DFT results

Compound & Space group & Method & Result & measured \\
\hline
cubic BaTcO₃ (barium technetium oxide) & Pm3̄m & DFT (r2SCAN) & density 7.14 g/cm³; energy above competing phases -70 meV/atom; cohesive energy 5.78 eV/atom & - \\
monoclinic Cu₃Mg₂O₆ (copper magnesium oxide) & C2/m & DFT (r2SCAN) & density 4.77 g/cm³; cohesive energy 4.39 eV/atom & - \\
LaTh2PS4 & P21/c & r2SCAN+rVV10 & density 6.69 g/cm³; cohesive energy 6.34 eV/atom & - \\
orthorhombic ScRhAs (scandium rhodium arsenide) & Pnma & DFT (r2SCAN) & density 7.53 g/cm³; energy above competing phases -78 meV/atom; cohesive energy 5.32 eV/atom; states at Fermi level 0.73 per eV per atom & - \\
orthorhombic BaPdP₂ (barium palladium phosphide) & Cmcm & DFT (r2SCAN) & density 4.45 g/cm³; energy above competing phases 247 meV/atom; cohesive energy 3.95 eV/atom; states at Fermi level 0.49 per eV per atom & - \\
orthorhombic RbGaH₂ (rubidium gallium hydride) & Pnma & DFT (PBE) & density 3.16 g/cm³; energy above competing phases -34 meV/atom; cohesive energy 2.20 eV/atom & - \\
orthorhombic CsCuThS₃ (cesium copper thorium sulfide) & Cmcm & DFT (r2SCAN) & density 5.18 g/cm³; energy above competing phases -87 meV/atom; cohesive energy 4.95 eV/atom & - \\
BaLa2CuO5 & P4/mbm & DFT (r2SCAN) & density 6.76 g/cm³; energy above competing phases -10 meV/atom; cohesive energy 6.00 eV/atom & - \\
triclinic NaSi₂O₅H & P1 & DFT (r2SCAN) & density 2.27 g/cm³; energy above competing phases 24 meV/atom; cohesive energy 5.52 eV/atom & - \\
cubic ThRu₄Sb₁₂ (thorium ruthenium antimonide) & Im3̄ & DFT (r2SCAN) & density 8.61 g/cm³; energy above competing phases -11 meV/atom; cohesive energy 4.00 eV/atom & - \\
hexagonal CuVS₂ (copper vanadium sulfide) & P6₃mc & DFT (r2SCAN) & density 4.83 g/cm³; energy above competing phases 100 meV/atom; cohesive energy 4.45 eV/atom & - \\
tetragonal Mn-Au compound MnAu₄ & I4/m & DFT (r2SCAN) & density 16.42 g/cm³; energy above competing phases -5 meV/atom; cohesive energy 3.58 eV/atom; states at Fermi level 0.29 per eV per atom & density 16.7 g/cm³ (ordered tetragonal) \\